First-principles data

a free-standing (111) film of 5 cation layers cut from cubic P-43m HfO2, with 4 H2O taken up on each face per 44 Å² cell | PBEsol on r2SCAN+rVV10 geometries (remark: the same calculation in r2SCAN+rVV10 missed its lab check; the film left that phase as it relaxed, and what it became depends on the search; the bare film was held to its symmetry) | [E(slab + n H2O) − E(bare slab) − n E(H2O)]/n -1.146 eV
free-standing (111) slab of polar orthorhombic (Pca21) ZrO2 with 5 cation layers, polar axis c, with 4 H2O taken up on each face per 46 Å² cell | r2SCAN+rVV10 (remark: this method missed its lab check; includes the effect of the field from its faces' net charge) | [E(slab + n H2O) − E(bare slab) − n E(H2O)]/n -1.265 eV
a free-standing (011) film of 8 cation layers cut from polar orthorhombic (Pca21) Hf0.5Zr0.5O2, polar axis c, Hf and Zr in alternate planes, with 1 HCl taken up on each face per 37 Å² cell | LDA on r2SCAN+rVV10 geometries (remark: not checked against measurements; includes the effect of the field from its faces' net charge; it may have no barrier to the lower form; rough, as the bare film leaves this phase; only metastable) | [E(slab + n HCl) − E(bare slab) − n E(HCl)]/n -1.470 eV